Computed values

* Pt₄AuNi₅ (P4/mmm), spin polarization neglected: DFT-HSE06 density of states within about 0.4 eV of the Fermi level 1.062 states/eV per atom
* Zr3TaSb2As2 (P-6m2): DFT-PBEsol density of states within about 0.4 eV of the Fermi level 0.393 states/eV per atom
* Ti₃Bi₂Sb (Cmcm): DFT-PBEsol density of states within about 0.4 eV of the Fermi level 0.730 states/eV per atom, shear modulus (Hill average) 55.99 GPa, Young's modulus (Hill average) 140.9 GPa, Poisson's ratio (Hill average) 0.258, longitudinal speed of sound in a polycrystal 4.351 km/s, transverse speed of sound in a polycrystal 2.486 km/s
* Fe₂CoPd₉ (P4/mmm), shear strain of +6.75% between the [001] and [100] directions: DFT-PBEsol density of states within about 0.4 eV of the Fermi level 1.133 states/eV per atom, spin polarisation near the Fermi level -52.48 %, largest spin moment on one atom 3.225 μB, energy relative to the unstrained cell 21.81 meV/atom, shear stress 7.467 GPa
* Rh2CoBi (I4/mmm), spins up-up-down: PBEsol+SOC density of states within about 0.4 eV of the Fermi level 1.034 states/eV per atom, largest spin moment on one atom 1.606 μB, largest orbital moment on one atom, in size 0.103 μB, energy relative to the parallel start 65.47 meV per Co atom
* Ta₃AgAu (Cm): DFT-HSE06 density of states within about 0.4 eV of the Fermi level 0.462 states/eV per atom
* BaCaCd₂Bi₄ (Imma): MGGAC (remark: doubtful) density of states within about 0.4 eV of the Fermi level 0.262 states/eV per atom
* PdAgZnAl (P42/mmc): BEEF-vdW (remark: doubtful) density of states within about 0.4 eV of the Fermi level 0.248 states/eV per atom
* C14 TaCo2 (P63/mmc): mBEEF density of states within about 0.4 eV of the Fermi level 1.281 states/eV per atom
* TiNb₂WCo₂ (I4mm), +3% (001) biaxial strain, out-of-plane dimension fixed: SOGGA density of states within about 0.4 eV of the Fermi level 1.181 states/eV per atom
* MgSnS₂ (P4/mmm): DFT-PBEsol density of states within about 0.4 eV of the Fermi level 0.081 states/eV per atom, energy relative to the Pmmm order 40.05 meV/atom
* BaAlAsPO₈ (P3m1), shear strain of +3.6% between the [11̄00] and [0001] directions: r²SCAN+D4 density of states within about 0.4 eV of the Fermi level 0.521 states/eV per atom